Calculated properties

According to DFT-r2SCAN, a two-dimensional crystal of Mg2Sb2SeS5 (remark: doubtful) has a conduction band minimum below the vacuum level of 4.94 eV.
At the MS2 level, a sheet of As2Sb2Br5ClI6 (remark: doubtful) shows a conduction band minimum below the vacuum level of 3.86 eV.
At the LAK level, a two-dimensional crystal of ScGeBiTe4 (remark: doubtful) shows a conduction band minimum below the vacuum level of 4.92 eV.
According to DFT-r2SCAN, a sheet of Sb2Te3 has a conduction band minimum below the vacuum level of 4.25 eV.
At the HSE06@PBE level, a (0001)-oriented surface of bismuth sesquioxide (Bi2O3) (space group R-3c) (9.2 Å film) shows a conduction band minimum below the vacuum level of 1.75 eV.
At the DFT-PBEsol level, a (10-10)-oriented slab of aluminium arsenide (AlAs) (about 14 Å thick, with P for the outermost As) shows a conduction band minimum below the vacuum level of 4.00 eV.
At the revPBE level, the (110) surface of zinc-blende CdTe (space group F-43m) (7.0 Å film) shows a conduction band minimum below the vacuum level of 3.68 eV. In the lab, CdTe (cubic, F-43m) shows an electron affinity of 4.28 eV.
At the PBEsol+U level, a (111)-oriented surface of cuprite (red copper oxide) (9.8 Å film) shows a conduction band minimum below the vacuum level of 4.30 eV. In the lab, Cu2O (cuprite, Pn-3m) shows an electron affinity of 3.3 eV (approximate).
According to DFT-PBE, a (100)-oriented surface of Si2CGe (space group Pmn21) (6.7 Å film) has a conduction band minimum below the vacuum level of 4.40 eV.
According to r²SCAN+D3(BJ)-ATM, the (010) surface of SrCaZn4P4 (space group C2/m) (6.0 Å film) has a conduction band minimum below the vacuum level of 3.12 eV.
At the DFT-PBEsol level, a (010)-oriented surface of YPb2VO6 (space group Amm2) (9.3 Å film) shows a conduction band minimum below the vacuum level of 3.76 eV.
At the DFT-r2SCAN level, a (0001)-oriented surface of tin(IV) oxide (SnO2) (space group P3221) (6.4 Å film) shows a conduction band minimum below the vacuum level of 6.55 eV. In experiments on SnO2 (P42/mnm), the electron affinity is 4.3 eV.
According to WC, a two-dimensional crystal of CdZnCl4 has a conduction band minimum below the vacuum level of 3.90 eV.
According to SCAN, a (001)-oriented surface of B1 cadmium monosulfide (16.2 Å film) has a conduction band minimum below the vacuum level of 4.67 eV. In experiments on CdS (P63mc), the electron affinity is 4.5 eV (approximate value).
According to DFT-HSE06, a sheet of MoTe2 has a conduction band minimum below the vacuum level of 3.68 eV.
According to DFT-PBE, a (010)-oriented surface of calcium metavanadate (CaV2O6) (space group C2/m) (5.5 Å film) has a conduction band minimum below the vacuum level of 4.69 eV.
At the DFT (LDA) level, the (11-20) surface of CdZnSe2 (space group P3m1) (8.3 Å film) shows a conduction band minimum below the vacuum level of 4.36 eV.
According to PBE+D3(BJ), a two-dimensional crystal of NaSbSeTe (space group Pmn21) (2 layers) has a conduction band minimum below the vacuum level of 4.47 eV.
At the DFT-HSE06 level, a two-dimensional crystal of 6H-cadmium diiodide (space group P-3m1) (1 layer) shows a conduction band minimum below the vacuum level of 3.52 eV.
According to PBE+D3(BJ), As replacing Se (site 5 of 5) in a sheet of Ga6Se5S (1 in 15) (remark: doubtful) has a conduction band minimum below the vacuum level of 5.19 eV.
At the PBE0@PBE level, a (0001)-oriented surface of tripotassium phosphide (K3P) (space group P63/mmc) (9.7 Å film) shows a conduction band minimum below the vacuum level of 1.34 eV.
According to PBE+D3(BJ), a sheet of 2H-SnS2 (space group P-3m1) (1 layer) has a conduction band minimum below the vacuum level of 5.19 eV. When SnS2 (P-3m1) is measured, the electron affinity is 4.16 eV (single crystal, 300 K, slight surface contamination, possible band bending, XPS and IPES).
According to DFT-PBEsol, a (010)-oriented surface of SnGeN2 (space group Ima2) (11.5 Å film) has a conduction band minimum below the vacuum level of 3.90 eV.
At the SCAN level, the (110) surface of Si2N2O (space group Cmc21) (18.9 Å film) shows a conduction band minimum below the vacuum level of 2.80 eV.
According to DFT (LDA), a two-dimensional crystal of CdCl2-type nickelous iodide (2 layers) (remark: not the ground state) has a conduction band minimum below the vacuum level of 5.21 eV.
According to PBE+D3(BJ), a sheet of ScSbSe2Te (space group R3m) (2 layers) (remark: doubtful) has a conduction band minimum below the vacuum level of 5.55 eV.
According to DFT (LDA), a (001)-oriented surface of monoclinic hafnium(IV) oxide (7.8 Å film) has a conduction band minimum below the vacuum level of 3.43 eV. In experiments on HfO2 (phase not stated), the electron affinity is 2.7 eV.
According to r²SCAN+D3(BJ), a two-dimensional crystal of BiSbS2I2 (space group Pmn21) (2 layers) has a conduction band minimum below the vacuum level of 3.94 eV.
According to DFT (LDA), a two-dimensional crystal of AlB5N6 (space group Cm) (2 layers) (remark: doubtful) has a conduction band minimum below the vacuum level of 3.33 eV.
At the DFT-PBEsol level, a (100)-oriented surface of GeSi5 (space group I-4m2) (3.9 Å film, hydrogen-capped) shows a conduction band minimum below the vacuum level of 3.02 eV.
At the DFT (LDA) level, a (11-20)-oriented surface of scandium orthoaluminate (ScAlO3) (space group R3c) (10.2 Å film) shows a conduction band minimum below the vacuum level of 3.20 eV.
At the HSE06@PBE level, a (010)-oriented surface of InGaAlAs3 (space group Imm2) (8.2 Å film) shows a conduction band minimum below the vacuum level of 3.75 eV.